Computed values

crystal & case & theory & remark & log₁₀ of the reaction probability per gas-surface collision at 300 °C, without blocking by the layer \\
\hline
reaction Ru(dmpd)2* → Ru(CH3C(CH)CHC(CH2)CH3)(dmpd)* + H* on Ru(0001) precovered with 3.8 NH per nm² & 1.59 nm² cell, dmpd: 2,4-dimethylpentadienyl & harmonic transition-state theory on optB88-vdW//rev-vdW-DF2 & the same calculation in rev-vdW-DF2 missed its lab check on clean surfaces' barriers; the barrier may be too low, as DFT didn't follow the whole path; any barrier to entering the layer is left out; may be too fast, as any rise to the separated fragments isn't counted & -2.8 \\
elementary step Si$_2$H$_6$* → SiH$_3$SiH$_2$* + H* on O-covered Mo(110) with 10.7 preadsorbed O atoms per nm² & 1.12 nm² of surface per periodic cell & harmonic transition-state theory on RPBE//rev-vdW-DF2 & the layer has a lower arrangement that the search missed; the barrier may be too low, as DFT didn't follow the whole path; any barrier to entering the layer is left out & -10.3 \\